Calculated properties

vdW-DF-cx predicts that a (110)-oriented OsP4Ru surface (P2/m, monoclinic) (5.0-Å-thick slab) (remark: doubtful: it includes the strain energy of another functional's geometry) has a surface formation energy of 1.4 J m-2.
DFT-r2SCAN gives a neutral He interstitial in SrCuGe (P-6m2) (24-atom cell) a maximum host-atom displacement Δr_max of 0.152 Å.
TM predicts that Cd on the Pd site in Ir2PdY3 (C2/m, monoclinic) (site fraction 1/4) has a density of states within about 0.4 eV of the Fermi energy of 0.502 states/eV per atom.
DFT-r2SCAN predicts that a (001)-oriented CrRh2 surface (I41/amd, tetragonal) (11.3-Å-thick slab) (remark: doubtful) has a density of states within about 0.2 eV of the Fermi energy of 1.025 states/eV per atom, a spin polarization P close to the Fermi level of 33.11 % and a maximum local spin moment of 3.394 μ_B.
r2SCAN+D3(BJ)-ATM gives Rb on the Sr site in O5SrTiV (C2/c, monoclinic) (site fraction 1/4) a cell spin magnetic moment of 3 μ_B.
PET-OMat-S (machine-learned potential) gives a (100)-oriented HgSe surface (Pmmn, orthorhombic) (6.5-Å-thick slab) a surface formation energy of 0.1 J m-2.
DFT-HSE06 gives ZnGaAlO4 (Imma) a computed energy gap of 5.0 eV.
DFT-PBEsol predicts that BrClO4Sb2Sr2 (Pm, monoclinic) has an average volume per atom of 21 Å³/atom.
DFT-r2SCAN gives AlGa3N2P2 (P3m1, trigonal) a computed HOMO-LUMO energy gap ΔEHL of 0.000 eV.
DFT (LDA) gives Cr on the Ta site (site 1 of 2) in 6R-S2Ta (site fraction 1/8) (remark: doubtful: it includes the strain energy of another functional's geometry) a substitution energy of 1.7 eV.
HSE06+D3(BJ) predicts that HfS3SeTi (Cm, monoclinic) has a computed max. energy gap near EF of 0.806 eV and a computed HOMO-LUMO energy gap ΔEHL of 0.806 eV.
HISS gives a (001)-oriented ScTeZr surface (P4/nmm, tetragonal) (7.9-Å-thick slab) a WF of 2.7 eV.
DFT-HSE06 predicts that SrCa2Ga2 (I4/mmm) has a density of states within about 0.4 eV of the Fermi energy of 0.629 states/eV per atom.
PET-MAD-S 1.6 (machine-learned potential) gives Cl5Cs4I7Pb4 (Pm, monoclinic) a ΔEf of -1.5 eV/atom.
TASK predicts that Bi on the Sn site in Ba3HfO9Sn2 (P-3m1, trigonal) (16.7% Bi-doped) has a cell spin magnetic moment of 0.999 μ_B and a maximum local spin moment of 0.215 μ_B.
r2SCAN+rVV10 predicts that a neutral Ba interstitial in BaO8ScV2 (P-3m1, trigonal) (36-atom simulation cell, with respect to the elemental phases) has a defect formation enthalpy ΔHf of -10.1 eV.